compound & symmetry & case & functional & net spin magnetization summed over all B sites [electrons] & net spin magnetization summed over all N sites [electrons] \\
\hline
h-boron nitride & P63/mmc, No. 194 & boron–boron complex (BN–BN), measured cell parameters, net charge -1, electron spin 1/2, defect symmetry close to Cs & DD-PBE0 on HSE06 geometries & 0.88 & 0.12 \\